First-principles data

When Hg₂Ba in C2/c (on the lattice of BaZn2) is calculated with r2SCAN, the DOS near E_F (about ±0.4 eV) is 0.552 states/eV per atom. We ran mBJ on VMgO₃ in Cmcm and found that its net spin moment is 0.20 μB per atom. When Pb2AlTaO6 in P4/mmm (on the lattice of Pb2FeTaO6) is calculated with GW (G0W0 from HSE06), the theoretical bandgap is 3.23 eV. When Ti2Mn2Co2GaAl in P-4m2 is calculated with PBEsol, the polycrystalline shear modulus in the Voigt-Reuss-Hill approximation is 102.0 GPa, the E_VRH is 261.2 GPa, the c11 is 343.5 GPa, the c12 is 105.6 GPa, the c13 is 144.5 GPa and the c33 is 306.2 GPa. When InPt₂Cr in P4/mmm (+1.2% biaxial strain in the (001) plane) is calculated with SCAN, the net spin moment is 0.00 μB per atom. We ran HSE06 on La3NiN3 in P4/mmm and found that its theoretical bandgap is 0.00 eV. We ran MS1 on C₁₄H₈O₂ in P2₁/c and found that its electron effective mass is 3.36 m0. When Fe₇Pd₃ in C2/m (no spin) is calculated with MVS, the DOS near E_F (about ±0.4 eV) is 1.949 states/eV per atom.